DFT results

Task: estimate the optB88-vdW//rev-vdW-DF2 result for *Ru(C$_2$H$_5$)F$_4$ → *Ru(C$_2$H$_4$)F$_4$ + *H on the Al/Ru-terminated RuAl(110) facet (remark: this method puts whole depositions too far uphill).
Answer: energy change of the surface reaction, each species adsorbed on its own -0.29 eV

Task: estimate the RPBE//rev-vdW-DF2 result for the reaction O$_2$* → 2 O* on Ir(111) precovered with 2.5 Me-amd per nm² (1.61 nm² cell, Me-amd: N,N'-dimethylacetamidinate) (remark: not checked against measurements; an adsorbed state may be short-lived).
Answer: energy change of the surface reaction, each species adsorbed on its own -1.74 eV

Q: What does rev-vdW-DF2 give for the reaction SiI3OC(CH3)(CHC(CH3)(O))* → SiI2OC(CH3)(CHC(CH3)(O))* + I* on Co/Si-terminated CoSi2(110) (remark: not checked against measurements; a lower, chelated state may have been missed)?
A: The energy change of the surface reaction, each species adsorbed on its own is -1.48 eV.

Q: What does rev-vdW-DF2 give for the reaction Cu(CH3N(CH3)CH2C(CH3)O)(dmap)* → Cu(dmap)* + CH3N(CH3)CH2C(CH3)O* on Al/Cu-terminated θ-CuAl2(101) (dmap: 1-dimethylamino-2-propoxide) (remark: this method puts whole depositions too far uphill; a bond is so stretched that an adsorbate may be little more than its pieces)?
A: The energy change of the surface reaction, each species adsorbed on its own is -1.43 eV.

Task: estimate the r²SCAN+rVV10//rev-vdW-DF2 result for *HCO → *CO + *H over Rh(100) (remark: not checked against measurements).
Answer: energy change of the surface reaction, each species adsorbed on its own -0.66 eV

Q: What does RPBE//r²SCAN+rVV10 give for the reaction SiH2CH3* + H* → SiH2* + CH4(g) (elimination from an adsorbed fragment; the group's CH3 leaves with the other site's H) at two bonded surface atoms (Ge-SiH2CH3 and Ge-H) on otherwise H-terminated Ge(110) (in-plane supercell area 1.36 nm²) (remark: not checked against measurements)?
A: The overall reaction energy to separated products, best site found is 0.97 eV.

Q: What does r²SCAN+rVV10//rev-vdW-DF2 give for the reaction Ni(Me-amd)2* + H* → Ni(Me-amd)* + HMe-amd* on Ni/Si-terminated NiSi(010) (axes b < a < c) (HMe-amd: N,N'-dimethylacetamidine, Me-amd: N,N'-dimethylacetamidinate) (remark: this method puts whole depositions too far uphill; the surface itself rearranges)?
A: The energy change of the surface reaction, each species adsorbed on its own is -0.90 eV.

Task: estimate the rev-vdW-DF2 result for *SiBrN(CH$_3$)$_2$ → *SiN(CH$_3$)$_2$ + *Br on Mo$_5$Si$_3$(110) (Si-terminated) (remark: not checked against measurements).
Answer: energy change of the surface reaction, each species adsorbed on its own -0.68 eV

Task: estimate the RPBE//rev-vdW-DF2 result for the reaction CH2* → CH* + H* on Si/Ti-terminated Ti5Si3(0001) (remark: not checked against measurements; the program warned about an electronic state).
Answer: energy change of the surface reaction, each species adsorbed on its own -1.00 eV

Q: What does optB88-vdW//rev-vdW-DF2 give for the surface reaction CH$_3$CH$_2$OH(ads) + F(ads) → CH$_3$CH$_2$O(ads) + HF(ads) on Ru(0001) bearing 11.8 preadsorbed F per nm² (slab cell with a surface area of 1.02 nm²) (remark: not checked against measurements; an adsorbed state may be short-lived)?
A: The energy change of the surface reaction, each species adsorbed on its own is -0.09 eV.

Task: estimate the RPBE//rev-vdW-DF2 result for the reaction Hf(CH3)2Cp2* → Hf(cyclo[CCHCHCHCH])(CH3)2(Cp)* + H* on Hf/N-terminated HfN(100) (remark: this method puts whole depositions too far uphill; an adsorbed state has a lower form, perhaps behind a barrier).
Answer: energy change of the surface reaction, each species adsorbed on its own -0.59 eV

Q: What does RPBE//rev-vdW-DF2 give for the splitting of surface-bound SiBrI into surface-bound SiI and one bromine adatom on the molybdenum/silicon-terminated (110) face of tetragonal MoSi$_2$ (remark: not checked against measurements)?
A: The energy change of the surface reaction, each species adsorbed on its own is -0.21 eV.

Q: What does RPBE//rev-vdW-DF2 give for CH$_2$NH$_2$* → CH$_2$NH* + H* on Al/Cu-terminated η2-CuAl(001) (axes b < c < a) (remark: not checked against measurements)?
A: The energy change of the surface reaction, each species adsorbed on its own is 0.30 eV.

Task: estimate the rev-vdW-DF2 result for the decomposition of surface-bound SiBrCl to surface-bound SiCl and Br on Si-terminated ZrSi$_2$(021) (c < a < b) (remark: not checked against measurements).
Answer: energy change of the surface reaction, each species adsorbed on its own -0.95 eV

Q: What does RPBE//rev-vdW-DF2 give for *CFO → *CF + *O over Pt(111) (remark: not checked against measurements)?
A: The energy change of the surface reaction, each species adsorbed on its own is 0.84 eV.

Task: estimate the rev-vdW-DF2 result for the reaction [CH3][N]1[SiH]2[N]([CH3])[C]12[CH3]* → cyclo[C(CH3)(NCH3)N(CH3)SiH]* on Co(0001) (remark: not checked against measurements).
Answer: energy change of the surface reaction, each species adsorbed on its own 0.91 eV